Calculated properties

Q: What does PBEsol on HSE06 geometries give for the As–Mg complex (AsSi–MgSi) in 4H-silicon carbide (4H polytype, charge +1, spin 1, on the hexagonal site of Si and the quasi-cubic site of Si, about Cs symmetry, nucleus: C with 3 Si at 1.84 to 1.85 Å and 1 Mg at 2.11 Å, 3.49 Å from the atom with the most spin, mean of 2 alike)?
A: The isotropic ¹³C hyperfine coupling a is 9.71 MHz, the axial ¹³C hyperfine coupling b (A∥ = a + 2b) is 13.0 MHz and the net spin on the atom (in its Voronoi cell) is 0.295 electrons.

Task: estimate the DD-PBE0 on HSE06 geometries result for Be on C's site in C (Fd-3m) (charge -1, spin 1/2, about C3v symmetry, nucleus: C with 4 C at 1.50 to 1.55 Å, 1.5 Å from the atom with the most spin, mean of 3 alike).
Answer: isotropic ¹³C hyperfine coupling a -9.81 MHz, axial ¹³C hyperfine coupling b (A∥ = a + 2b) 2.26 MHz and net spin on the atom (in its Voronoi cell) 0.007 electrons